Computed values

[HSE06 hybrid DFT] ScV₂ in I4/mmm, no. 139: DOS within ~0.2 eV of E_F = 0.650 states/eV per atom, Fermi-surface average of v_F = 3.800 10⁵ m/s
[r2SCAN+SOC] (110)-oriented Pd₂Au₂Al surface in I4/mmm, no. 139, 8.2 Å thick: DOS within ~0.2 eV of E_F = 0.260 states/eV per atom
[HSE06 hybrid DFT] CaCuP2 in Cmcm: DOS within ~0.2 eV of E_F = 0.198 states/eV per atom
[DFT (PBEsol)] BaMnRhP₂ in I-4m2, no. 119: DOS within ~0.2 eV of E_F = 0.502 states/eV per atom, G_H = 54.93 GPa, E_VRH = 138.0 GPa, elastic stiffness coefficient c11 = 197.9 GPa, elastic stiffness coefficient c12 = 75.36 GPa, elastic stiffness coefficient c13 = 58.97 GPa
[DFT (PBEsol)] Sr₃RuC₄ in C2/m, no. 12: DOS within ~0.2 eV of E_F = 0.152 states/eV per atom, G_H = 25.66 GPa, E_VRH = 67.88 GPa, Poisson's ratio (Voigt–Reuss–Hill average) = 0.323, longitudinal acoustic velocity (polycrystalline average) = 4.541 km/s, transverse acoustic velocity v_T in polycrystalline form = 2.324 km/s
[HSE06 hybrid DFT] (100)-oriented Mn₃Al₂B₂ surface in Cmmm, no. 65, 5.7 Å thick: DOS within ~0.2 eV of E_F = 0.278 states/eV per atom, spin polarisation of the electronic states near the Fermi level = 1.62 %
[vdW-DF3-opt2] ScNiP in Pnma, (010) surface, 7.4 Å film: DOS within ~0.2 eV of E_F = 0.504 states/eV per atom
[DFT-LDA] Ca₄Mg in I4/m, no. 87: DOS within ~0.2 eV of E_F = 1.206 states/eV per atom